Simulation summary

* amorphous SiO2 with 4.1 OH per nm², Si atom (in F2Si; bonded to 2 F, and to O and Si of the surface) of reacted SiF2 (inserted into a surface Si-O bond), coverage 0.69 per nm²: r²SCAN ΔSCF on r²SCAN+rVV10 geometries (remark: not checked against measurements; one small patch, and a learned potential made the glass; the surface is metastable, as it has a lower form; other products may be lower) Si 2p3/2 binding energy shift relative to Si bonded to 2 F in gas-phase SiF2 -1.70 eV, initial-state component of the Si 2p3/2 binding energy shift with respect to Si coordinated by 2 F atoms in gaseous SiF2 -0.02 eV, Si 2p3/2 BE shift due to final-state effects, referenced to Si with 2 bonded F neighbors in SiF2 vapor -1.68 eV